GaAs(110), outermost Ga atoms each bonded to one OH, outermost As atoms each bonded to one H, reaction O-H* + WF6 → O-WF5* + HF (first ligand exchange), surface cell area 1.35 nm²
functional: r2SCAN+rVV10
R(H-F) in the transition-state geometry, new bond: 1.09 Å
R(W-O) in the transition-state geometry, new bond: 1.92 Å
TS bond length of the O–H bond that is cleaved: 1.32 Å
TS bond length of the W–F bond that is cleaved: 2.16 Å
lower bound on ν‡ (imaginary mode, absolute value): 726 1/cm